Boltzmann equation in r²SCAN predicts that Mg4Se3S in R3m, rhombohedral has a ratio of coherence conductivity κc to total lattice thermal conductivity κL at room temperature (BTE with the r2SCAN functional) of 0.97 %, a ratio of κL in the most conductive direction to that in the least conductive at room temperature (Boltzmann transport, r²SCAN) of 1.47, a r2SCAN BTE phonon thermal conductivity κph in the direction of poorest heat conduction at room temperature of 12.90 W/(m·K), a mean relative phonon linewidth at room temperature (r2SCAN) of 0.7 % and an average lattice thermal conductivity at room temperature from the Boltzmann transport equation with r2SCAN of 16.95 W/(m·K).
Boltzmann equation in r²SCAN gives PtSnS in Pca21 a ratio of coherence conductivity κc to total lattice thermal conductivity κL at room temperature (BTE with the r2SCAN functional) of 0.36 %, a ratio of κL in the most conductive direction to that in the least conductive at room temperature (Boltzmann transport, r²SCAN) of 1.32, a r2SCAN BTE phonon thermal conductivity κph in the direction of poorest heat conduction at room temperature of 11.39 W/(m·K), an average relative linewidth ⟨Γ/ω⟩ at room temperature from the r2SCAN phonon Boltzmann equation of 0.33 % and an isotropic average of the lattice thermal conductivity at room temperature at the r2SCAN level of 13.15 W/(m·K).
Boltzmann equation in r²SCAN predicts that HfZrO4 in P21/c has a ratio of coherence conductivity κc to total lattice thermal conductivity κL at room temperature (BTE with the r2SCAN functional) of 2.87 %, a ratio of κL in the most conductive direction to that in the least conductive at room temperature (Boltzmann transport, r²SCAN) of 1.33, a r2SCAN BTE phonon thermal conductivity κph in the direction of poorest heat conduction at room temperature of 12.85 W/(m·K), a mean relative phonon linewidth at room temperature (r2SCAN) of 1.8 % and an isotropic average of the lattice thermal conductivity at room temperature at the r2SCAN level of 14.45 W/(m·K).
Boltzmann equation in r²SCAN gives Cu2GaBS4 in I-4, tetragonal a ratio of coherence conductivity κc to total lattice thermal conductivity κL at room temperature (BTE with the r2SCAN functional) of 1.73 %, a ratio of κL in the most conductive direction to that in the least conductive at room temperature (Boltzmann transport, r²SCAN) of 1.06, a r2SCAN BTE phonon thermal conductivity κph in the direction of poorest heat conduction at room temperature of 6.73 W/(m·K), an average relative linewidth ⟨Γ/ω⟩ at room temperature from the r2SCAN phonon Boltzmann equation of 1.94 % and an isotropic average of the lattice thermal conductivity at room temperature at the r2SCAN level of 6.87 W/(m·K).